Calculated properties

| compound | space group | system | functional | K0 [GPa] | expt. |
|---|---|---|---|---|---|
| PtP2 | Pa-3, cubic | fixed PtAs2 cell | DFT-PBE | 67 | - |
| SrHfS3 | Pm-3m, cubic | - | LAK | 82 | - |
| ordered HfS1.75Se0.25 | R3m, rhombohedral | - | MACE-MPA-0 (machine-learned potential) | 41 | - |
| FeCo2Pt4 | R-3m, rhombohedral | - | PET-OMat-S (machine-learned potential) | 198 | - |
| Sn2HfSiO8 | C2, monoclinic | - | MACE-MPA-0+D3(BJ) (machine-learned potential) | 13 | - |
| ordered Sn0.5Si0.5O2 | C2221, orthorhombic | - | SevenNet-l3i5 (machine-learned potential) | 8 | - |
| GaAlNP | Pmm2, orthorhombic | - | DFT-PBE | 112 | - |
| 1T-ZrSe2 | - | fixed SnSe2 cell | PBE+D3(BJ) | 30 | - |
| RuFeS4 | P2/m, monoclinic | - | DFT (LDA) | 186 | - |
| ordered Ga0.125Al0.875P | Pm, monoclinic | - | PET-MAD-S 1.6 (machine-learned potential) | 81 | - |
| ordered LiCaSb0.5As0.5 | Pmm2, orthorhombic | - | PET-MAD-S 1.6 (machine-learned potential) | 40 | - |
| AgCl | F-43m, cubic | - | rev-vdW-DF2 | 34 | AgCl (face centered cubic, Fm-3m): bulk modulus = 44.04 GPa |
| GaAs | P63/mmc | - | PET-OMat-S (machine-learned potential) | 74 | GaAs (phase not stated): bulk modulus = 75.5 GPa (298 K, cubic, from single-crystal elastic constants) |
| PtCu3 | Pm-3m | - | EAM (force field) | 163 | - |
| RuO2 | Pa-3, cubic | - | DFT-PBEsol | 314 | bulk modulus = 399 GPa (cubic Pa-3) |
| AlVN2H | P-6m2 | - | PET-OMat-S (machine-learned potential) | 189 | - |
| Cd2C | Fm-3m, cubic | - | DFT-r2SCAN | 97 | - |
| Si | Ia-3 | - | DFT-PBEsol | 92 | bulk modulus = 117 GPa (Si-III (bc8), pressure derivative fixed at 5, compression) |
| Ga3NAs2 | Imm2, orthorhombic | - | PET-MAD-S 1.6 (machine-learned potential) | 87 | - |
| GaN | - | - | GFN1-xTB (tight binding) | 98 | bulk modulus = 188 GPa (hexagonal) |
| NiAs-type AlAs | P63/mmc, hexagonal | - | DFT-PBE | 83 | bulk modulus = 73 GPa (NiAs type, high-pressure phase, extrapolated to zero pressure, EDXD) |
| TlCl | Fm-3m | - | r2SCAN+rVV10 | 25 | TlCl (Pm-3m): bulk modulus = 23.6 GPa |
| BaAl2PbO6 | P4/mmm, tetragonal | - | MACE-MPA-0 (machine-learned potential) | 130 | - |
| In2Ga3As5 | C2 | - | SevenNet-l3i5 (machine-learned potential) | 53 | - |